Calculated properties

Task: estimate the HSE06 on r2SCAN+rVV10 geometries result for tetragonal (P42/nmc) HfO2:Er with Er at a cation-site fraction of 6.25% and compensating V_O at an O-site fraction of 1.56% (0% biaxial strain relative to the polar phase's (001) plane, lowest-energy orientation for this phase, one Hf30Er2O63 SQS cell) (remark: not checked against measurements; the tetragonal cell is distorted, and is tetragonal only on average; 4f levels left out).
Answer: calculated band-gap energy (counting any defect levels) 6.1 eV

Q: What does HSE06 on r2SCAN+rVV10 geometries give for polar orthorhombic (Pca21) ZrO2 ((011) film at -1% biaxial strain, uniform polarization reversal with oxygen crossing the cation planes, through Pbcm)?
A: The calculated band-gap energy (at the transition state) is 5.6 eV.

Q: What does rev-vdW-DF2 give for a 6-layer WS2 film with stacking AbA BcB AbA CaC BcB CaC, lettered from the bottom (site letters run upward through the stack, cations lowercase and anions uppercase) (remark: not checked against measurements)?
A: The calculated band-gap energy is 1.0 eV.

Task: estimate the HSE06 on r2SCAN+rVV10 geometries result for anatase TiO2 with 3 P for Ti and 1 Li for Ti in 16 formula units (lowest arrangement found, stress-free, space group P1) (remark: not checked against measurements).
Answer: calculated band-gap energy 4.1 eV